Q: What does r2SCAN give for Ca2YRuO6 (Pc)?
A: The modulus of rigidity is 66 GPa and the modulus of elasticity is 172 GPa.

Q: What does HSE06 give for BaO₃ (Aea2)?
A: The calculated lowest direct bandgap is 4.45 eV and the calculated SOC-corrected band gap is 4.45 eV.

Q: What does derived from displacements and Berry phases for the dielectric response (r²SCAN+U) give for Al2VO5 (Cmcm)?
A: The mean polar phonon frequency is 232 cm^-1.

Q: What does r²SCAN+rVV10 give for Re₂SeS₃ (P-1)?
A: The density ρ is 7.93 g/cm³, the E_compound − E_competing phases is 3 meV/atom and the atomisation energy per atom is 5.27 eV/atom.

Q: What does r2SCAN give for FeSi-type AlPd?
A: The ρ(300 K) for 8 nm × 8 nm wire (r2SCAN, SOC-corrected where applicable) is 36.1 micro-ohm cm, the Drude relaxation time at 300 K is 20.6 fs, the phonon-limited resistivity at 77 K from the Ziman formula (r2SCAN, including any spin-orbit correction) is 1.79 micro-ohm cm, the plasma energy ħω_p (r2SCAN) is 4.22 eV, the temperature coefficient of the phonon-limited resistivity at 300 K (r2SCAN, with any spin-orbit correction) is 0.380 % per K and the ratio of worst-direction to best-direction resistivity in r2SCAN, after any SOC correction is 1.00.

Q: What does r²SCAN+U give for PtCoAsO₆ (P312) (temperature: 300)?
A: The lattice thermal conductivity along the c axis at 300 K (BTE, r2SCAN+U) is 26.07 W/(m K).

Q: What does r2SCAN give for V4CrOs (Cmmm)?
A: The ΔE_f is -0.27 eV/atom.

Task: estimate the r²SCAN, with independent particles result for InPt₂Pr₂ (P4/mbm).
Answer: extinction coefficient k of the film at 193 nm 2.01, film refractive index at 193 nm 1.37 and thickness for OD 3 at 193 nm 55 nm

Q: What does r2SCAN give for ZnGdSi (P-6m2)?
A: The density ρ is 6.92 g/cm³, the E_compound − E_competing phases is 6 meV/atom, the atomisation energy per atom is 4.07 eV/atom and the DOS at E_F is 0.40 per eV per atom.

Task: estimate the r²SCAN+rVV10 result for the InBiS₃(101) surface (P2₁/m).
Answer: surface energy per unit area 0.39 J m-2

Q: What does the bands' velocities (r²SCAN, with PBEsol's spin-orbit correction) give for RuW₃Ta₄ (Pmmm)?
A: The plasma energy ħω_p (r2SCAN) is 5.42 eV.

Task: estimate the r2SCAN result for weberite-type TaY₃O₇ (C222₁).
Answer: hydrostatic piezoelectric strain constant 0.0 pC/N, largest shear piezoelectric strain constant 3.5 pC/N and max. thickness-shear k² 0.2 %

Q: What does r2SCAN give for ThCr2Si2-type Ni₂SmAs₂?
A: The ΔE_f is -0.86 eV/atom.

Q: What does Boltzmann equation in r²SCAN+U, with Au's mass set to 63.5 give for CrAuO₄ (P-1) (temperature: 300, mass of: Au, mass: 63.5) (remark: without scattering by spins)?
A: The Tr(κ_ph)/3 at T = 300 K from the phonon Boltzmann equation at the r2SCAN+U level, with one atomic species assigned a different mass is 11.93 W/(m K), the largest eigenvalue of the κ_l tensor at 300 K (Peierls–Boltzmann equation, r2SCAN+U, mass of one species rescaled) is 14.88 W/(m K), the r2SCAN+U BTE phonon thermal conductivity κ_ph in the direction of poorest heat conduction at 300 K, with one element's atomic mass changed is 7.05 W/(m K), the ratio of κ_ph in the most conductive direction to that in the least conductive at 300 K with one element assigned a different mass (BTE, r2SCAN with Hubbard U) is 2.11, the average isotopically pure lattice thermal conductivity at 300 K (BTE, r2SCAN+U, atomic mass of one element modified) is 11.95 W/(m K) and the κ_lat(300 K) along the a axis from the BTE with r2SCAN+U force constants and mass substitution on one element is 10.65 W/(m K).

Q: What does r²SCAN+rVV10 give for MoNbSr₂O₆ (C2/m)?
A: The atomic volume is 12.9 Å³ per atom.

Q: What does r²SCAN, from the Fermi surface give for Nb2MoRu (Fm-3m)?
A: The mean plasma energy ħω_p is 4.64 eV.